When Pt$_{7}$Al (space group Fm$\bar{3}$m, No. 225) is calculated with SG4, the density of states within about 0.2 eV of the Fermi level is 1.163 states/eV per atom.
We ran LDA on SrCaAu2Ga2 (space group P-3m1) (-3% uniaxial strain along [0001], other dimensions held) (remark: doubtful: the k-mesh, or the interpolation on it, may be too coarse) and found that its density of states within about 0.2 eV of the Fermi level is 0.563 states/eV per atom.
When ErZrCo$_{2}$ (space group P4/mmm, No. 123) is calculated with HSE, the density of states within about 0.2 eV of the Fermi level is 0.423 states/eV per atom, the spin polarisation near the Fermi level is 19.59 % and the largest spin moment on one atom is 2.713 μB.
When Au$_{5}$In$_{2}$Sn$_{2}$ (space group P$\bar{3}$m1, No. 164) (under 0.5 GPa pressure) is calculated with BEEF-vdW (remark: doubtful), the density of states within about 0.2 eV of the Fermi level is 0.351 states/eV per atom.
When Zr$_{2}$WTi$_{2}$C$_{5}$ (space group R3m, No. 160) (ε_[0001] = +1%, uniaxial) is calculated with r²SCAN, the density of states within about 0.2 eV of the Fermi level is 0.211 states/eV per atom, the energy relative to the unstrained cell is 1.534 meV/atom and the uniaxial stress, positive in tension is 4.407 GPa.
We ran GGA-PBEsol on HfZr$_{2}$C$_{2}$ (space group P3m1, No. 156) and found that its density of states within about 0.2 eV of the Fermi level is 0.250 states/eV per atom.
When Zr$_{2}$AuNiCu$_{2}$In$_{2}$ (space group P$\bar{4}$m2, No. 115) is calculated with HISS, the density of states within about 0.2 eV of the Fermi level is 0.184 states/eV per atom.
When YPt2Pb (space group P63/mmc) is calculated with r²SCAN, the density of states within about 0.2 eV of the Fermi level is 0.478 states/eV per atom.
When InAl$_{3}$N$_{2}$As$_{2}$ (space group Cmm2, No. 35) is calculated with HSE, the density of states within about 0.2 eV of the Fermi level is 0.175 states/eV per atom.
When HfNbCGe (space group P$\bar{3}$m1, No. 164) is calculated with SOGGA, the density of states within about 0.2 eV of the Fermi level is 0.359 states/eV per atom.
We ran WC on MnRh$_{2}$In (space group P4/mmm, No. 123) (-2% biaxial strain parallel to (001)) and found that its density of states within about 0.2 eV of the Fermi level is 0.646 states/eV per atom, its mean Fermi velocity is 2.579 10⁵ m/s, its spin polarisation near the Fermi level is 71.25 % and its largest spin moment on one atom is 3.600 μB.
When ScHfAl$_{4}$ (space group F$\bar{4}$3m, No. 216) is calculated with LAK, the density of states within about 0.2 eV of the Fermi level is 0.293 states/eV per atom.